DFT results

According to DFT-r2SCAN, Sr2GeO4 (Fddd) has a mean high-frequency relative permittivity of 3.051 and a static refractive index n(0) averaged over directions of 1.747.

According to r²SCAN+D3(BJ)-ATM, ordered Cs1.5Rb0.5PdTe2 (#5) (at p = 1 GPa) (remark: doubtful) has a mean high-frequency relative permittivity of 6.627 and a static refractive index n(0) averaged over directions of 2.574.

According to DFT-PBEsol, AgCsSe (#129) (remark: doubtful) has a mean high-frequency relative permittivity of 7.003 and a static refractive index n(0) averaged over directions of 2.646.

According to DFT-PBEsol, SnScIO6 (#149) (+1.2% (0001) biaxial strain) (remark: doubtful) has a mean high-frequency relative permittivity of 6.113 and a static refractive index n(0) averaged over directions of 2.472.

According to DFT-PBEsol, Cd2Zn3Se5 (R3m) (on the lattice of Mg2Zn3Se5) (remark: doubtful) has a mean high-frequency relative permittivity of 7.615 and a static refractive index n(0) averaged over directions of 2.760.

At the DFT-PBEsol level, BiLaNa2Se3S (#6) shows a mean high-frequency relative permittivity of 7.516 and a static refractive index n(0) averaged over directions of 2.741.

According to HLE16, silver aluminium sulfide (#156) (+1.5% (11-20) biaxial strain, out-of-plane dimension fixed) has a mean high-frequency relative permittivity of 5.553 and a static refractive index n(0) averaged over directions of 2.356. In experiments on unstrained AgAlS2 (chalcopyrite, I-42d), the refractive index is 2.3.

According to DFT-PBEsol, SnPbAg2S2Se2 (#5) (remark: doubtful) has a mean high-frequency relative permittivity of 11.18 and a static refractive index n(0) averaged over directions of 3.343.